[DFT (LDA)] tetragonal AlAs (aluminium arsenide) (P42/mnm), -3.6% uniaxial strain along [110], other dimensions held: calculated min. direct gap = 1.118 eV [experiment: unstrained AlAs (F-43m): smallest direct gap = 3.02 eV (298 K, at zone centre)]
[DFT-HSE06] RbIn2IBr2 (I4/mmm): calculated E_gap = 2.7 eV
[DFT-r2SCAN] monoclinic Na2Hf2O5 (C2/m): cell volume per atom = 16 Å³/atom
[DFT-r2SCAN] In2GaAlP4 (P3m1), at 8 GPa: softest optical mode frequency at q = 0 (negative if unstable) = 39.97 cm^-1